Calculated properties

Q: What does ωB97M-V/SMD//B3LYP-D4 give for Si-O scission by HF with HCl (aqueous, SiO<sub>2</sub> modeled as the cluster Si(OH)F<sub>2</sub>-OSi(OH)<sub>3</sub>) (3 extra explicit H2O, [preassociated etchant] = 1 M, associative mechanism) (remark: this method missed its lab check)?
A: The Gibbs energy of the reactant complex relative to the separated reactants (25 °C) is 17.9 kJ/mol, the Gibbs energy of the first transition state relative to the separated reactants (Si-F forms, 25 °C) is 36.4 kJ/mol, the Gibbs energy of the first intermediate relative to the separated reactants (adduct, 25 °C) is 15.2 kJ/mol, the Gibbs energy of the second transition state relative to the separated reactants (H transfer, 25 °C) is 22.7 kJ/mol, the Gibbs energy of the second intermediate relative to the separated reactants (adduct, 25 °C) is 22.7 kJ/mol and the Gibbs energy of the third transition state relative to the separated reactants (Si-O breaks, 25 °C) is 27.7 kJ/mol.

Q: What does ωB97M-V/C-PCM//B3LYP-D4 give for the aqueous oxidation of the Si-H bond of SiH3-H by peracetic acid with HF (3 extra explicit H2O, preassociated etchant at 1 mol/L, concerted oxidation) (remark: this method missed its lab check)?
A: The Gibbs energy of the reactant complex relative to the separated reactants (25 °C) is 25.3 kJ/mol, the Gibbs energy of the transition state relative to the separated reactants (Si-O forms, H-O forms, Si-H breaks, O-O breaks and 4 H transfers, 25 °C) is 151.1 kJ/mol and the Gibbs energy of the product complex relative to the separated reactants (25 °C) is -401.5 kJ/mol.